With r2SCAN+rVV10, we obtain for monoclinic Na3Mo2Br9 in Cm, No. 8 a magnetic moment of 0.00 μB/atom.

Calculations on tetragonal MgMn2SeF4 in P-4m2, No. 115 with r2SCAN+U yield a magnetic moment of 0.00 μB/atom.